Calculated properties

In the lab, Ga0.25Al0.75As (alloy, F-43m) shows a band gap of 2.0 eV (300 K, indirect, Schottky barrier photoresponse). According to SCAN0, ordered Ga0.25Al0.75As (R3m, rhombohedral) has a theoretical band gap of 2.85 eV.

According to MGGAC, La4S2TeSeH4 (C2/m) (-1.5% biaxial strain in the (010) plane) has a theoretical band gap of 2.55 eV.

At the DFT (PBEsol) level, orthorhombic perovskite strontium zirconium oxide (Pnma, orthorhombic) (+2% biaxial strain parallel to (001)) shows a theoretical band gap of 3.57 eV.

According to DFT (LDA), Nb2W2CN3 (Pm, monoclinic) has a theoretical band gap of 0.00 eV.

At the r2SCAN+SOC level, YNiAuZn (R3m, rhombohedral) (+0.75% biaxial strain parallel to (0001)) shows a theoretical band gap of 0.00 eV.

As measured, TlBiS2 (R-3m) at ambient pressure has a band gap of 0.4 eV. According to r2SCANh, thallium bismuth disulfide (R-3m, rhombohedral) (at a pressure of 0.5 GPa) has a theoretical band gap of 1.05 eV.

According to DFT (PBEsol), Cu2ScAlS3Se (P1, triclinic) has a theoretical band gap of 1.51 eV.

At the vdW-DF3-opt1 level, Zn4O3S (I-42m, tetragonal) (at a pressure of 12 GPa) shows a theoretical band gap of 0.92 eV.